Calculated properties

With r2SCAN+rVV10, we obtain for the reaction Al-O + H2 → Al-H + H-O of one molecule with one Al-O bond in amorphous HfAl2O5 network (product of attack on Al with 4 O ligands, at one bond of length 1.66 Å selected for a low TS, leaving O attached to 2 Al at 139° relative to the bond) (remark: a learned potential made the glass; other bonds change too; the attacked bond doesn't fully break) a Bader effective charge of the Al being attacked of 2.48 e, a Bader charge of the leaving oxygen of -1.56 e, a partial charge (Bader) on the attacking H of the molecule of -0.75 e and a Bader charge q(H) of the transferred atom of 0.67 e.